Relaxed structures from a DFT study of these cases, among others:
- the reaction O(surface) + 2 HF(g) → 2 F(surface) + H2O(g) on initially bare hexagonal La2O3(0001), after replacing 0.8 O per nm² by 2 F each
- the reaction O(surface) + F2(g) → 2 F(surface) + 1/2 O2(g) on initially bare hexagonal La2O3(0001), after replacing 0.8 O per nm² by 2 F each
- the reaction O(surface) + 2 HF(g) → 2 F(surface) + H2O(g) on initially bare hexagonal La2O3(0001), after replacing 1.7 O per nm² by 2 F each
- the reaction O(surface) + F2(g) → 2 F(surface) + 1/2 O2(g) on initially bare hexagonal La2O3(0001), after replacing 1.7 O per nm² by 2 F each
- the removal of one surface atom as LaF3(g) on initially bare hexagonal La2O3(0001), after replacing 1.7 O per nm² by 2 F each
- the reaction O(surface) + 2 HF(g) → 2 F(surface) + H2O(g) on initially bare hexagonal La2O3(0001), after replacing 3.3 O per nm² by 2 F each
- the reaction O(surface) + F2(g) → 2 F(surface) + 1/2 O2(g) on initially bare hexagonal La2O3(0001), after replacing 3.3 O per nm² by 2 F each
- the removal of one surface atom as LaF3(g) on initially bare hexagonal La2O3(0001), after replacing 3.3 O per nm² by 2 F each

They can include metastable forms and reference structures, such as a clean host or a free molecule. Learned potentials proposed many of the starting structures, and made any amorphous part.

The surface at one coverage (F2La36O53), relaxed in r2SCAN+rVV10 with the first 45 atoms held:
91
Lattice="11.7859 0 0 -5.893 10.2069 0 0 0 30" pbc="T T F"
O 1.963 1.134 2
O 5.891 1.134 2
O 9.82 1.134 2
O -0.001 4.536 2
O 3.927 4.536 2
O 7.856 4.536 2
O -1.966 7.938 2
O 1.963 7.938 2
O 5.891 7.938 2
La -0.001 2.267 2.603
La 3.928 2.267 2.603
La 7.856 2.267 2.603
La -1.965 5.67 2.603
La 1.963 5.67 2.603
La 5.892 5.67 2.603
La -3.93 9.072 2.603
La -0.001 9.072 2.603
La 3.928 9.072 2.603
O 3.926 0 4.106
O 7.855 0 4.106
O 11.784 0 4.106
O 1.962 3.402 4.106
O 5.891 3.402 4.106
O 9.819 3.402 4.106
O -0.002 6.805 4.106
O 3.926 6.805 4.106
O 7.855 6.805 4.106
La 1.96 1.131 5.585
La 5.888 1.131 5.585
La 9.817 1.131 5.585
La -0.005 4.533 5.585
La 3.924 4.533 5.585
La 7.853 4.533 5.585
La -1.969 7.936 5.585
La 1.96 7.936 5.585
La 5.888 7.936 5.585
O -0.004 2.265 6.241
O 3.924 2.265 6.241
O 7.853 2.265 6.241
O -1.968 5.668 6.241
O 1.96 5.668 6.241
O 5.889 5.668 6.241
O -3.933 9.07 6.241
O -0.004 9.07 6.241
O 3.924 9.07 6.241
O 0.003 4.538 7.984
O 3.909 4.564 7.964
O 1.98 7.909 7.964
O 5.877 7.93 8.025
O 1.954 1.124 8.053
O 5.916 1.148 8.109
O 9.794 1.157 8.09
O 7.866 4.5 8.09
O -1.979 7.933 8.054
La 0.003 2.291 8.698
La 3.909 2.322 8.657
La -1.941 5.661 8.7
La 1.946 5.66 8.693
La 5.884 5.658 8.688
La 0.038 9.028 8.656
La -3.964 9.052 8.681
La 3.913 9.071 8.689
La 7.854 2.265 8.768
O 5.586 3.567 10.14
O 1.947 9.86 10.138
O 3.952 0.012 10.216
O -1.708 3.541 10.174
O 2.033 3.468 10.188
O 0.096 6.833 10.184
O 7.795 6.793 10.179
O 5.855 10.167 10.179
O 3.865 6.766 10.287
O 7.762 2.213 11.412
La 2.014 1.106 11.643
La 5.776 1.065 11.562
La -1.964 7.998 11.642
La 4.011 4.485 11.664
La 5.882 7.932 11.715
La 1.959 8.035 11.664
La 9.879 1.172 11.754
La -0.209 4.413 11.831
La 7.913 4.567 11.754
O 0.129 2.175 12.247
O -1.979 5.827 12.232
O 3.952 2.255 12.348
O -3.943 9.064 12.282
O 5.925 5.647 12.37
O 0 9.099 12.351
O 3.924 9.111 12.364
F 1.904 5.636 12.519
F 9.591 3.271 13.081

The surface at one coverage (F4La36O52), relaxed in r2SCAN+rVV10 with the first 45 atoms held:
92
Lattice="11.7859 0 0 -5.893 10.2069 0 0 0 30" pbc="T T F"
O 1.963 1.134 2
O 5.891 1.134 2
O 9.82 1.134 2
O -0.001 4.536 2
O 3.927 4.536 2
O 7.856 4.536 2
O -1.966 7.938 2
O 1.963 7.938 2
O 5.891 7.938 2
La -0.001 2.267 2.603
La 3.928 2.267 2.603
La 7.856 2.267 2.603
La -1.965 5.67 2.603
La 1.963 5.67 2.603
La 5.892 5.67 2.603
La -3.93 9.072 2.603
La -0.001 9.072 2.603
La 3.928 9.072 2.603
O 3.926 0 4.106
O 7.855 0 4.106
O 11.784 0 4.106
O 1.962 3.402 4.106
O 5.891 3.402 4.106
O 9.819 3.402 4.106
O -0.002 6.805 4.106
O 3.926 6.805 4.106
O 7.855 6.805 4.106
La 1.96 1.131 5.585
La 5.888 1.131 5.585
La 9.817 1.131 5.585
La -0.005 4.533 5.585
La 3.924 4.533 5.585
La 7.853 4.533 5.585
La -1.969 7.936 5.585
La 1.96 7.936 5.585
La 5.888 7.936 5.585
O -0.004 2.265 6.241
O 3.924 2.265 6.241
O 7.853 2.265 6.241
O -1.968 5.668 6.241
O 1.96 5.668 6.241
O 5.889 5.668 6.241
O -3.933 9.07 6.241
O -0.004 9.07 6.241
O 3.924 9.07 6.241
O 1.969 1.139 7.987
O 5.886 1.12 7.997
O 9.828 1.128 8.028
O 1.946 7.949 7.992
O -1.954 7.961 7.956
O 0.009 4.527 8.089
O 3.94 4.529 8.121
O 7.807 4.53 8.108
O 5.882 7.928 8.072
La 3.902 2.212 8.647
La 0.008 2.229 8.66
La 7.881 2.219 8.671
La -1.974 5.727 8.683
La 1.958 5.728 8.702
La 5.879 5.714 8.732
La -3.915 9.064 8.719
La -0.011 9.055 8.705
La 3.906 9.056 8.732
F 5.875 2.98 10.085
O -0.139 6.864 10.125
O 3.7 6.971 10.147
O 7.835 0.039 10.18
O 0.131 0.074 10.157
O 2.01 3.284 10.22
O 9.761 3.386 10.223
O -3.635 7.014 10.197
O -1.997 10.202 10.227
O 5.895 5.437 11.168
La -0.03 4.471 11.538
La 1.97 1.251 11.631
La 9.813 1.183 11.685
La 3.806 4.565 11.748
La 5.904 1.023 11.777
La 7.982 4.591 11.81
La -1.924 7.82 11.77
La 2.091 7.901 11.841
La 5.83 7.748 11.851
O 1.821 5.619 12.145
O 4.002 9.184 12.236
O 0.011 2.265 12.303
O 3.971 2.292 12.311
O 7.805 2.297 12.323
O -1.812 5.609 12.336
O 0.035 9.012 12.366
F -3.938 9.189 12.462
F 4.225 6.539 13.116
F 7.475 6.594 13.129

The surface at one coverage (F8La36O50), relaxed in r2SCAN+rVV10 with the first 45 atoms held:
94
Lattice="11.7859 0 0 -5.893 10.2069 0 0 0 30" pbc="T T F"
O 1.963 1.134 2
O 5.891 1.134 2
O 9.82 1.134 2
O -0.001 4.536 2
O 3.927 4.536 2
O 7.856 4.536 2
O -1.966 7.938 2
O 1.963 7.938 2
O 5.891 7.938 2
La -0.001 2.267 2.603
La 3.928 2.267 2.603
La 7.856 2.267 2.603
La -1.965 5.67 2.603
La 1.963 5.67 2.603
La 5.892 5.67 2.603
La -3.93 9.072 2.603
La -0.001 9.072 2.603
La 3.928 9.072 2.603
O 3.926 0 4.106
O 7.855 0 4.106
O 11.784 0 4.106
O 1.962 3.402 4.106
O 5.891 3.402 4.106
O 9.819 3.402 4.106
O -0.002 6.805 4.106
O 3.926 6.805 4.106
O 7.855 6.805 4.106
La 1.96 1.131 5.585
La 5.888 1.131 5.585
La 9.817 1.131 5.585
La -0.005 4.533 5.585
La 3.924 4.533 5.585
La 7.853 4.533 5.585
La -1.969 7.936 5.585
La 1.96 7.936 5.585
La 5.888 7.936 5.585
O -0.004 2.265 6.241
O 3.924 2.265 6.241
O 7.853 2.265 6.241
O -1.968 5.668 6.241
O 1.96 5.668 6.241
O 5.889 5.668 6.241
O -3.933 9.07 6.241
O -0.004 9.07 6.241
O 3.924 9.07 6.241
O -1.988 7.945 7.95
O 7.834 4.547 7.952
O 5.917 7.918 7.997
O 1.962 1.212 8.07
O 0.087 4.48 8.093
O 3.856 4.491 8.071
O 5.944 1.099 8.173
O 9.762 1.129 8.236
O 1.934 7.986 8.233
La -1.952 5.658 8.635
La -0.032 2.212 8.722
La 3.985 2.23 8.718
La 7.831 2.411 8.744
La 1.992 5.72 8.722
La 5.87 5.653 8.713
La -0.141 9.015 8.744
La -3.929 9.093 8.708
La 4.048 8.998 8.774
F -3.83 6.749 9.832
O 5.931 3.537 10.081
O 4.055 6.744 10.068
O -5.777 10.113 10.073
O -2.072 10.093 10.084
O -2.105 3.797 10.235
O -0.415 6.719 10.234
O 0.311 2.508 11.2
O 3.537 2.488 11.195
O 1.907 5.272 11.203
O 7.847 1.849 11.267
O 0.354 9.283 11.265
O 3.573 9.273 11.287
La 5.622 1.285 11.62
La 1.932 0.847 11.723
La 10.053 1.268 11.667
La -0.289 4.698 11.725
La 4.155 4.698 11.721
La 1.959 7.663 11.668
La 7.785 4.228 11.825
O 6.179 5.832 11.827
La -1.739 8.146 11.826
La 5.681 8.057 11.838
O -3.93 8.736 11.849
F -2.374 5.901 12.442
F 4.041 0.117 13.06
F 11.662 0.114 13.079
F 5.842 3.243 13.058
F 9.82 3.247 13.08
F 3.768 6.845 13.076
F 0.128 6.876 13.079

The surface at one coverage (F8La36O50), relaxed in r2SCAN+rVV10 with the first 45 atoms held:
94
Lattice="11.7859 0 0 -5.893 10.2069 0 0 0 30" pbc="T T F"
O 1.963 1.134 2
O 5.891 1.134 2
O 9.82 1.134 2
O -0.001 4.536 2
O 3.927 4.536 2
O 7.856 4.536 2
O -1.966 7.938 2
O 1.963 7.938 2
O 5.891 7.938 2
La -0.001 2.267 2.603
La 3.928 2.267 2.603
La 7.856 2.267 2.603
La -1.965 5.67 2.603
La 1.963 5.67 2.603
La 5.892 5.67 2.603
La -3.93 9.072 2.603
La -0.001 9.072 2.603
La 3.928 9.072 2.603
O 3.926 0 4.106
O 7.855 0 4.106
O 11.784 0 4.106
O 1.962 3.402 4.106
O 5.891 3.402 4.106
O 9.819 3.402 4.106
O -0.002 6.805 4.106
O 3.926 6.805 4.106
O 7.855 6.805 4.106
La 1.96 1.131 5.585
La 5.888 1.131 5.585
La 9.817 1.131 5.585
La -0.005 4.533 5.585
La 3.924 4.533 5.585
La 7.853 4.533 5.585
La -1.969 7.936 5.585
La 1.96 7.936 5.585
La 5.888 7.936 5.585
O -0.004 2.265 6.241
O 3.924 2.265 6.241
O 7.853 2.265 6.241
O -1.968 5.668 6.241
O 1.96 5.668 6.241
O 5.889 5.668 6.241
O -3.933 9.07 6.241
O -0.004 9.07 6.241
O 3.924 9.07 6.241
O 1.868 1.065 8.021
O 4.033 4.486 8.011
O -0.02 4.649 8.022
O 9.8 1.035 8.124
O 5.979 1.16 8.116
O 7.796 4.563 8.084
O -1.966 7.874 8.086
O 1.885 8 8.119
O 5.947 7.967 8.085
La 3.82 2.197 8.737
La 7.97 2.316 8.711
La -1.979 5.563 8.718
La 2.07 5.611 8.734
La 5.808 5.722 8.696
La 3.91 8.943 8.706
La -3.842 9.115 8.714
La -0.105 9.145 8.717
La -0.014 2.396 8.753
O 3.89 0.001 9.731
O 1.973 3.412 9.697
O 3.947 6.76 9.715
O -1.964 3.427 9.76
O 7.61 2.162 11.244
O -1.977 6.068 11.221
O 3.895 9.217 11.24
O 0.037 2.026 11.279
O 4.135 2.384 11.326
O 6.122 5.531 11.262
O 1.743 5.812 11.312
O -4.141 8.91 11.265
O 0.138 8.965 11.289
La 3.942 0.005 11.924
La 1.952 3.401 11.898
La 3.886 6.829 11.907
La 9.813 3.255 11.991
La -3.933 6.831 12.246
La 7.927 0.052 12.344
La 5.911 3.392 12.307
La -0.023 6.858 12.298
La 11.652 0.042 12.378
F 2.046 1.125 13.103
O 9.756 1.175 13.117
F -0.08 4.465 13.078
F 3.884 4.632 13.097
F 5.843 1.07 13.306
F 7.978 4.506 13.253
F 5.774 7.843 13.26
F 2.051 7.945 13.295
F -2.012 8.07 13.311

The surface at one coverage (F14La36O47), relaxed in r2SCAN+rVV10 with the first 45 atoms held:
97
Lattice="11.7859 0 0 -5.893 10.2069 0 0 0 30" pbc="T T F"
O 1.963 1.134 2
O 5.891 1.134 2
O 9.82 1.134 2
O -0.001 4.536 2
O 3.927 4.536 2
O 7.856 4.536 2
O -1.966 7.938 2
O 1.963 7.938 2
O 5.891 7.938 2
La -0.001 2.267 2.603
La 3.928 2.267 2.603
La 7.856 2.267 2.603
La -1.965 5.67 2.603
La 1.963 5.67 2.603
La 5.892 5.67 2.603
La -3.93 9.072 2.603
La -0.001 9.072 2.603
La 3.928 9.072 2.603
O 3.926 0 4.106
O 7.855 0 4.106
O 11.784 0 4.106
O 1.962 3.402 4.106
O 5.891 3.402 4.106
O 9.819 3.402 4.106
O -0.002 6.805 4.106
O 3.926 6.805 4.106
O 7.855 6.805 4.106
La 1.96 1.131 5.585
La 5.888 1.131 5.585
La 9.817 1.131 5.585
La -0.005 4.533 5.585
La 3.924 4.533 5.585
La 7.853 4.533 5.585
La -1.969 7.936 5.585
La 1.96 7.936 5.585
La 5.888 7.936 5.585
O -0.004 2.265 6.241
O 3.924 2.265 6.241
O 7.853 2.265 6.241
O -1.968 5.668 6.241
O 1.96 5.668 6.241
O 5.889 5.668 6.241
O -3.933 9.07 6.241
O -0.004 9.07 6.241
O 3.924 9.07 6.241
O 5.879 1.116 8.027
O 3.92 4.494 7.995
O 7.83 4.55 8.004
O 1.88 7.928 8.045
O 1.915 1.095 8.089
O 9.878 1.069 8.063
O 0.019 4.604 8.053
O -1.929 7.925 8.08
O 5.923 8.023 8.055
La 3.92 2.256 8.68
La 7.924 2.299 8.73
La -0.066 2.359 8.715
La -2.018 5.573 8.715
La 2.059 5.672 8.712
La 5.833 5.705 8.728
La -3.882 9.05 8.675
La 3.879 8.979 8.713
La -0.01 9.126 8.67
O 9.808 3.411 9.743
O 3.921 6.789 9.728
F 3.937 0.003 9.771
F 1.984 3.408 9.758
F 5.875 3.398 9.756
F 7.846 6.803 9.76
F 1.946 10.195 9.759
O 0.071 2.081 11.375
O 5.957 5.634 11.449
O 1.747 5.711 11.379
O -1.837 5.836 11.396
O -0.012 8.928 11.406
O -4.043 9.149 11.388
O 4.067 9.224 11.361
O 3.922 2.25 11.46
O 7.788 2.222 11.453
La -1.956 3.39 11.966
La 3.932 6.818 11.952
La 7.872 0 12.129
La 1.945 3.386 12.125
La -3.93 6.815 12.132
La -1.981 10.202 12.137
La 5.892 3.399 12.162
La 0 0.002 12.401
La -0.006 6.802 12.405
F 3.857 4.578 13.171
F 7.936 4.56 13.193
F 5.877 1.046 13.265
F 9.774 1.168 13.303
F -0.015 4.42 13.293
F 5.892 7.883 13.29
F 2.063 7.986 13.276
F 2.024 1.155 13.368
F -2.06 8.011 13.367

The surface at one coverage (F14La36O47), relaxed in r2SCAN+rVV10 with the first 45 atoms held:
97
Lattice="11.7859 0 0 -5.893 10.2069 0 0 0 30" pbc="T T F"
O 1.963 1.134 2
O 5.891 1.134 2
O 9.82 1.134 2
O -0.001 4.536 2
O 3.927 4.536 2
O 7.856 4.536 2
O -1.966 7.938 2
O 1.963 7.938 2
O 5.891 7.938 2
La -0.001 2.267 2.603
La 3.928 2.267 2.603
La 7.856 2.267 2.603
La -1.965 5.67 2.603
La 1.963 5.67 2.603
La 5.892 5.67 2.603
La -3.93 9.072 2.603
La -0.001 9.072 2.603
La 3.928 9.072 2.603
O 3.926 0 4.106
O 7.855 0 4.106
O 11.784 0 4.106
O 1.962 3.402 4.106
O 5.891 3.402 4.106
O 9.819 3.402 4.106
O -0.002 6.805 4.106
O 3.926 6.805 4.106
O 7.855 6.805 4.106
La 1.96 1.131 5.585
La 5.888 1.131 5.585
La 9.817 1.131 5.585
La -0.005 4.533 5.585
La 3.924 4.533 5.585
La 7.853 4.533 5.585
La -1.969 7.936 5.585
La 1.96 7.936 5.585
La 5.888 7.936 5.585
O -0.004 2.265 6.241
O 3.924 2.265 6.241
O 7.853 2.265 6.241
O -1.968 5.668 6.241
O 1.96 5.668 6.241
O 5.889 5.668 6.241
O -3.933 9.07 6.241
O -0.004 9.07 6.241
O 3.924 9.07 6.241
O 0.007 4.527 8.04
F 3.92 4.482 8.033
O 7.853 4.487 8.006
O -1.93 7.923 7.966
O 5.882 8.039 8.04
O 1.881 1.122 8.066
O 5.961 1.116 8.051
O 9.819 1.087 8.143
O 1.934 8.002 8.057
La -0.007 2.322 8.679
La 7.859 2.312 8.679
La -2.025 5.692 8.72
La 3.922 8.961 8.712
La -0.092 9.078 8.714
La 3.916 2.079 8.79
La 1.936 5.759 8.786
La 5.972 5.793 8.83
La -3.839 9.014 8.75
F 2.011 3.429 9.715
F 5.844 3.417 9.708
O 3.915 6.754 9.704
O -1.952 10.166 9.747
F 9.808 3.421 9.767
O -3.897 6.804 9.75
F -0.041 6.818 9.774
O 3.918 9.297 11.325
O -0.004 2.135 11.363
O 7.848 2.113 11.355
O 3.916 2.305 11.398
O 1.871 5.633 11.417
O 5.902 5.597 11.43
O 0.217 9.105 11.386
O -4.15 9.203 11.373
O -1.89 5.614 11.498
La 3.918 0.01 11.988
La 3.92 6.79 11.961
La 7.847 6.805 12
La 1.957 3.384 12.133
La 5.881 3.383 12.131
La 9.824 3.378 12.138
La 0.009 6.795 12.184
La 7.867 0.002 12.366
La 11.768 0.011 12.377
F -1.976 8.003 13.133
F 7.868 4.45 13.203
F 3.9 4.535 13.192
F 5.818 7.904 13.225
F 5.848 1.138 13.292
F 1.994 1.165 13.308
F 0.003 4.442 13.288
F 2.031 7.9 13.303
F 9.809 1.21 13.457

The surface at one coverage (F18La36O45), relaxed in r2SCAN+rVV10 with the first 45 atoms held:
99
Lattice="11.7859 0 0 -5.893 10.2069 0 0 0 30" pbc="T T F"
O 1.963 1.134 2
O 5.891 1.134 2
O 9.82 1.134 2
O -0.001 4.536 2
O 3.927 4.536 2
O 7.856 4.536 2
O -1.966 7.938 2
O 1.963 7.938 2
O 5.891 7.938 2
La -0.001 2.267 2.603
La 3.928 2.267 2.603
La 7.856 2.267 2.603
La -1.965 5.67 2.603
La 1.963 5.67 2.603
La 5.892 5.67 2.603
La -3.93 9.072 2.603
La -0.001 9.072 2.603
La 3.928 9.072 2.603
O 3.926 0 4.106
O 7.855 0 4.106
O 11.784 0 4.106
O 1.962 3.402 4.106
O 5.891 3.402 4.106
O 9.819 3.402 4.106
O -0.002 6.805 4.106
O 3.926 6.805 4.106
O 7.855 6.805 4.106
La 1.96 1.131 5.585
La 5.888 1.131 5.585
La 9.817 1.131 5.585
La -0.005 4.533 5.585
La 3.924 4.533 5.585
La 7.853 4.533 5.585
La -1.969 7.936 5.585
La 1.96 7.936 5.585
La 5.888 7.936 5.585
O -0.004 2.265 6.241
O 3.924 2.265 6.241
O 7.853 2.265 6.241
O -1.968 5.668 6.241
O 1.96 5.668 6.241
O 5.889 5.668 6.241
O -3.933 9.07 6.241
O -0.004 9.07 6.241
O 3.924 9.07 6.241
O 1.96 1.131 8.032
O 5.888 1.131 8.032
O 9.817 1.131 8.032
O -0.005 4.533 8.032
O 3.924 4.533 8.032
O 7.853 4.534 8.032
O -1.969 7.936 8.032
O 1.96 7.936 8.032
O 5.889 7.936 8.032
La -0.005 2.265 8.696
La 3.924 2.265 8.696
La 7.853 2.265 8.696
La -1.969 5.668 8.696
La 1.96 5.668 8.696
La 5.888 5.668 8.696
La -3.933 9.07 8.696
La -0.005 9.07 8.696
La 3.924 9.07 8.696
F 1.96 3.399 9.767
F 5.888 3.4 9.767
F 9.817 3.4 9.767
F -0.005 6.802 9.767
F 3.924 6.802 9.767
F 7.853 6.802 9.767
F -1.969 10.204 9.767
F 1.96 10.204 9.767
F 5.889 10.204 9.767
O -0.005 2.265 11.463
O 3.924 2.265 11.463
O 7.853 2.265 11.463
O -1.969 5.668 11.463
O 1.96 5.668 11.463
O 5.888 5.668 11.463
O -3.933 9.07 11.464
O -0.004 9.07 11.463
O 3.924 9.07 11.463
La 1.96 3.399 12.18
La 5.888 3.399 12.18
La 9.817 3.399 12.18
La -0.005 6.802 12.18
La 3.924 6.802 12.18
La 7.853 6.802 12.18
La -1.969 10.204 12.18
La 1.959 10.204 12.18
La 5.888 10.204 12.18
F 1.96 1.132 13.313
F 5.889 1.131 13.313
F 9.817 1.132 13.313
F -0.004 4.534 13.313
F 3.924 4.533 13.313
F 7.853 4.533 13.313
F -1.969 7.936 13.313
F 1.959 7.936 13.313
F 5.888 7.936 13.313
